DFT results

At the r2SCAN+rVV10 level, a Ti adatom on Al(110) (remark: this method missed its lab check on barriers; the adatom is metastable, as it's lower once it enters or rearranges the surface) shows a second-lowest directional hopping barrier for surface diffusion of 1.773 eV and an exchange-mechanism migration barrier of the adatom at the surface of 0.184 eV.
According to RPBE, a Pt adatom on Ag(110) (remark: the same calculation in r2SCAN+rVV10 missed its lab check on barriers; the adatom is metastable, as it's lower once it enters or rearranges the surface) has a second-lowest directional hopping barrier for surface diffusion of 1.568 eV and an exchange-mechanism migration barrier of the adatom at the surface of 0.237 eV.